Computed values

crystal & symmetry & system & theory & remark & result \\
\hline
cleavage of the Si–O bond by aqueous F⁻ in the SiF$_3$-OSi(OH)$_3$ cluster model of SiO$_2$ & - & 4 added explicit waters, c(etchant) = 1 mol/L, along the associative path & ωB97M-V/SMD//B3LYP-D4 & this method missed its lab check; the change with temperature is unreliable & overall free-energy barrier ΔG‡ (80 °C, largest climb from the reactants or any earlier minimum) 42.1 kJ/mol; log10 k (Eyring, per bond, k in s⁻¹, 80 °C, 1 M etchant) 6.6 \\
amorphous In-Zn-O with In:Zn = 1:2 & - & Zn atom (with a share of the trapped electrons; neighbours O at 1.98, 2.00 and 2.01 Å; nearest metal In at 2.58 Å; 1.82 Å from the defect) at an O vacancy (charge 0; the missing O was bonded to 2 In and 2 Zn; nearest metals In at 1.8 Å, Zn at 1.8 Å, Zn at 2.5 Å, In at 2.7 Å and Zn at 3.1 Å) & LAK ΔSCF on r2SCAN geometries & not checked against measurements; a learned potential made the glass & E$_B$(Zn 2p) − ⟨E$_B$(Zn 2p, defect-free film)⟩ 0.05 eV \\
the aqueous cleavage of the Si-H bond of Si(CH3)3-H (a cluster model of hydrogen-rich SiC or SiCO) by F⁻ & - & 3 further explicit waters, etchant at 1 mol/L, associative path & ωB97M-V/SMD//B3LYP-D4 & this method missed its lab check & electronic energy of the post-reaction complex with respect to the separated reactants -19.0 kJ/mol \\
reaction Ru(PhEt)(chd)(g) + 28 H2O(g) → Ru(s) + 14 CO2(g) + 37 H2(g) & - & PhEt: ethylbenzene, chd: 1,3-cyclohexadiene & optB88-vdW//rev-vdW-DF2 & this method missed its lab check, putting depositions too far uphill & electronic energy of reaction 11.40 eV; ΔG at 200 °C with each gas at 1 bar -6.45 eV; ΔG at 300 °C with each gas at 1 bar -8.80 eV; ΔG at 400 °C with each gas at 1 bar -11.26 eV \\
diamond cubic Si & Fd$\bar{3}$m & C$_\text{Si}$-In$_\text{Si}$ associate, charge 0, spin 1/2, about Cs symmetry, nucleus: Si with 4 Si at 2.36 Å, 3.78 Å from the atom with the most spin, mean of 2 alike, the lower in isotropic coupling's size of 2 such & DD-PBE0 on HSE06 geometries & the cell is far too small for this state & Voronoi spin population of the atom 0.012 electrons \\
vacancy-compensated Gd-doped Pca2₁ HfO$_2$, Gd on 12.5% of cation sites and vacancies on 3.12% of O sites & - & (001)-oriented film at 0% epitaxial strain, biaxial, one Hf$_{28}$Gd$_4$O$_{62}$ special quasirandom structure, uniform switching through the Pbcm phase, oxygen ions passing through the cation planes & DFT-PBEsol & not checked against measurements & switching barrier E$_b$ 176.0 meV per formula unit; energy difference between the reversed and initial states at fixed dopant positions 24.6 meV per formula unit; ferroelectric polarization P$_s$ along c, half of the total reversal 2P_s 69.3 μC/cm² \\
amorphous In-Ga oxide (In:Ga = 1:1) & - & Ga atom (bonded to 4 O; to 5 O without the defect; 2.86 Å from the defect) at an O vacancy holding two H (charge +2; as one H on metal and a hydroxyl; the missing O was bonded to 3 Ga; nearest metals Ga at 1.9 Å, Ga at 2.0 Å, Ga at 2.4 Å, In at 3.3 Å and Ga at 3.3 Å) & LAK on r2SCAN geometries & such values missed their lab check; a learned potential made the glass & NQCC C_Q for Ga-71 -24.0 MHz \\
clean TiN(100) slab & - & Si atom (bonded to 3 H and N, and to N of the surface) of intact adsorbed SiH3(NMe2), θ = 0.86 nm⁻² & PBEsol ΔSCF on r2SCAN+rVV10 geometries & not checked against measurements & core-level Si 2p3/2 binding-energy shift (relative to Si bonded to 3 H and N in gaseous SiH3(NMe2), after adding the adsorbate-free surface's work function) -2.30 eV \\
bare (0001)-oriented titanium surface & - & ordered monolayer of the amine C10H6F17N (R-NH2 → RNH2*, R = 1H,1H,2H,2H-perfluorodecyl) & rev-vdW-DF2 & this kind of calculation missed its lab check; r2SCAN+rVV10's magnetism here may be an artefact; at one density or more, without spin, though the layer may be magnetic & packing density with the lowest energy per molecule among 2.25, 2.69 and 3.37 2.69 molecules/nm² \\
beta-Si$_3$N$_4$ & - & Ag$_\text{i}$ center, charge -2, spin 1/2, about Cs symmetry, nucleus: Si with 4 N at 1.67 to 1.74 Å, 5.55 Å from the atom with the most spin & PBEsol on HSE06 geometries & this charge is never the stable one & Voronoi spin population of the atom 0.004 electrons \\
clean m-WO$_3$(001) & - & etch step CCl4(g) → CCl3 (near the surface, with no covalent bond to it) + Cl (on 1 W), where the CCl3 is held as a cation (CCl4 breaking its C-Cl bond), 1.08 nm^2 surface supercell & r2SCAN+rVV10 & the saddle may be that of another motion & atomic charge of the reacting W atom at the transition state from Bader analysis 3.14 e; atomic charge of the reacting O atom at the transition state from Bader analysis -0.86 e; atomic charge of the reacting C atom at the transition state from Bader analysis 0.51 e; atomic charge of the reacting Cl atom at the transition state from Bader analysis -0.59 e \\
initially adsorbate-free monoclinic ZrO$_2$(001) (restructured, HBr uptake of 5.6 molecules nm⁻²) & - & 1.07 nm^2 surface supercell & r2SCAN+rVV10 & a rebuilt layer, which a real surface needn't reach & E$_v$ of the slab's upper half relative to E$_{vac}$ -7.20 eV; LUMO level of the upper half of the slab relative to vacuum -3.87 eV \\
amorphous In-Ga oxide (In:Ga = 1:2) & - & O atom (bonded to 1 In and 2 Ga; 3.81 Å from the defect) at interstitial H (charge +1; as a hydroxyl; nearest metals Ga at 2.4 Å, Ga at 2.5 Å, In at 2.6 Å, Ga at 2.9 Å and In at 3.3 Å) & HSE06 on r2SCAN geometries & such values missed their lab check; a learned potential made the glass; includes a lasting rearrangement of the glass & electric quadrupole coupling constant C_Q of the O-17 nucleus -6.12 MHz \\
α-cristobalite SiO$_2$(101) with a single-silanol density of 4.9 nm⁻² & - & band of the B-O stretch of OH bonded to B and Hf (mixed with the Si-O stretch of O bonded to B and Si; one mode per cell) at the reacting site after the step B-O-H* + HfCl4 → B-O-HfCl3* + HCl (earlier: BCl3 binds at O-H and loses Cl as HCl, then H2O replaces the grafted group's Cl with OH, releasing HCl (twice)), supercell cross-section 1.6 nm² & DFT-PBEsol & not checked against measurements; the product may have lower forms; rough, from few k-points & I$_{IR}$ per cell (in-plane, x + y) 59 km/mol \\
TaC & Fm$\bar{3}$m & chromium impurity atoms dissolved, Δμ$_i$ ≤ 0 and vacancy E$_f$ ≥ 0 as the only bounds on the rich limits, no limits from other compounds & optB86b-vdW on r2SCAN geometries & not checked against measurements & Ta-rich equilibrium activation enthalpy of interstitial diffusion, with its most stable site as the zero of energy 7.23 eV; C-rich equilibrium activation enthalpy of interstitial diffusion, with its most stable site as the zero of energy 7.83 eV \\
monoclinic Ga$_2$O$_3$ & - & F$_\text{O}$-V$_\text{Ga}$ associate, Ga site: 4-fold O coordination, mean distance 1.84 Å, O site: 3-fold Ga coordination, mean distance 1.91 Å, net moment 3 μB (q = +1) and 2 μB (q = 0), metastable geometry for q = +1 & DFT-HSE06 & the carrier changes its orbital on the way; from an extrapolated curve; such barriers missed their lab check, and real ones can be far lower & electron capture barrier E$_b$ (classical, CCD, initial charge state q = +1) 0.94 eV; Marcus-theory energy barrier to electron capture, initial charge +1 1.28 eV \\